First-principles data

compound & space group & system & theory & remark & result \\
\hline
NiPtW(100) surface & I4mm & 4.1 Å film & vdW-DF-cx & doubtful: it includes the strain energy of another functional's geometry & surface energy 3.3 J/m2 \\
Sr$_2$OTe & Cmcm & - & HSE06 hybrid DFT & - & volume 29 Å³/atom \\